Calculated properties

1. nitrogen vacancy with an added fluorine atom near the interface of Si3N4 deposited on the polar faces of GaN, 5.1 Å into amorphous Si3N4 from interface 1 (Ga face, (0001), of GaN): TASK (remark: one site in one model; a metastable level in HSE06; includes a wider rearrangement of the stack; the same calculation in HSE06 missed its lab check) +1/0 CTL relative to the GaN VBM 2.16 eV
2. Ge(100)-(2×1), with one Br on each dimer atom, etch step (*Ge)GeBr3 + HCl(g) → *GeH + GeBr3Cl(g) (HCl breaking the last Ge-Ge back bond; once the site has reacted with 2 Br2), 1.28 nm² cell: rev-vdW-DF2//r2SCAN+rVV10 (remark: not checked against measurements; includes the strain of a crowded layer; may include the relief of strain in an etched pit; other bonds change too) energy of the separated products relative to the separated reactants -1.69 eV, ΔE (separated reactants → adsorbed products) -1.99 eV, desorption energy of the gas-phase product 0.30 eV
3. 4H-polytype SiC(0001) with every topmost Si atom bearing one OH, ordered monolayer of the aminosilane C15H36N2Si (O-H* + R-SiMe2(NMe2) → O-SiMe2R* + HNMe2, R = 11-aminoundecyl), 2.04 molecules/nm², 1 per cell: rev-vdW-DF2 (remark: this kind of calculation missed its lab check; on the hexagonally stacked one of this polytype's two terraces) monolayer thickness (top atom of the uncoated surface to top atom of the molecules, excluding H) 8.5 Å
4. the reactant complex of the gas-phase protolysis NbH3Cp2 + HI → NbH2Cp2I + H2, singlet: PW6B95-D3(BJ)//ωB97X-D3(BJ) (remark: not checked against measurements) H_rel (298 K, separated reactants as zero) -27.8 kJ mol⁻¹
5. amorphous indium-gallium oxide (2:1 In:Ga), O atom (bonded to 1 In and 2 Ga; 2.83 Å from the defect) at an O vacancy holding one H (charge +1; as H on metal; the missing O was bonded to 3 In and 1 Ga; nearest metals In at 2.2 Å, In at 2.2 Å, In at 2.2 Å, Ga at 2.3 Å and Ga at 4.0 Å): LAK on r2SCAN geometries (remark: such values missed their lab check; a learned potential made the glass) nuclear quadrupole coupling constant C_Q of ¹⁷O 4.46 MHz
6. amorphous gallium-zinc oxide (1:1 Ga:Zn), O atom (neighbours Ga at 1.83 Å (which has 4 O), Ga at 1.86 Å (4 O), Zn at 1.94 Å (4 O)), no defects, quench #4, broadening = 1 eV, energy calibrated to expt. ZnO peak: r2SCAN with a full core hole (remark: such values missed their lab check; a learned potential made the glass) O K-edge absorption onset at a cross section of 0.25 Mb 532.70 eV, O K-edge XAS centroid (528–548 eV) 538.76 eV, X-ray absorption peak energy Ep (O K edge, 1st of 2 peaks) 535.7 eV, photon energy of O K-edge absorption peak 2 of 2 537.4 eV
7. α-cristobalite SiO2(101) with a single-silanol density of 4.9 nm⁻², reaction O-H* + AlH3(NEtMe2) → O-AlH2(NEtMe2)* + H2 (first ligand exchange), periodic cell with a 1.63 nm² cross section: HSE06-D3(BJ)//r2SCAN+rVV10 with a ωB97M-V cluster correction (remark: r2SCAN+rVV10 missed its lab check on barriers) energy barrier relative to the adsorbed reactants 0.54 eV, transition-state energy relative to the separated reactants -0.38 eV, reverse activation energy relative to the adsorbed products 1.93 eV
8. Cl occupying the oxygen site in a-InGaZnO4 cooled from the melt at 3 K/ps, where the host O had one 1.99 Å bond to Zn and two bonds to In of 2.03 and 2.05 Å: HSE06 (relaxed in HSE06) (remark: a learned potential made the glass; not checked against measurements; one site in one model; may include the glass's own relaxation) Fermi level, counted upwards from the conduction band minimum, at which the ion takes two electrons and parts into a neutral O vacancy and a distant ion (charge +1) 0.23 eV